PBEsol gives Sn$_2$Mn$_2$Y (space group #139) (remark: not the ground state) a magnetization M of 0.92 μB/atom.